Simulation summary

PBEsol + transition-state theory with r²SCAN vibrations gives a missing titanium atom in orthorhombic titanium disilicide (Cmcm, No. 63) (remark: the same calculation in r2SCAN missed its lab check on diffusion in compounds; a lower path may exist) a log10 of the defect diffusion coefficient along the a axis in cm²/s at 300 °C of -34.3. RPBE + transition-state theory with r²SCAN vibrations gives the Al adatom on a C15 Al₂Lu(100) slab terminated by Lu atoms (ideal cut, lowest-energy termination) (remark: the same calculation in r2SCAN missed its lab check on pure metals' adatoms; this ideal face wouldn't be stable in equilibrium) a common logarithm of the diffusion constant of an individual defect in cm² s⁻¹ at 300 °C along the slower of two perpendicular surface axes of -9.1. RPBE + transition-state theory with r²SCAN vibrations predicts that the Al vacancy on Al/Sc-terminated C15 Al2Sc(110) (ideal cut, lowest-energy termination) (remark: the same calculation in r2SCAN missed its lab check on pure metals' adatoms; its lowest form is Al vacancy plus Al on Sc's site plus Sc on Al's site; uses lower magnetic states in which it wasn't relaxed; this ideal face wouldn't be stable in equilibrium) has a log10[Dd (cm²/s)] along [-110] at T = 300 °C of -9.0, a log₁₀ δD (surface mass transport, cm³/s, 100 °C, along [-110], stoichiometric) of -30.3, a log₁₀ δD (surface mass transport, cm³/s, 300 °C, along [-110], stoichiometric) of -23.0 and a log₁₀ δD (surface mass transport, cm³/s, 400 °C, along [-110], stoichiometric) of -21.0. r²SCAN + transition-state theory with r²SCAN vibrations gives interstitial Zr in ZrAl (Cmcm) (remark: this method missed its lab check on diffusion in compounds; its lowest form is Zr on Al's site plus Al interstitial) a log10 of the defect diffusion coefficient along the a axis in cm²/s at 300 °C of -13.4.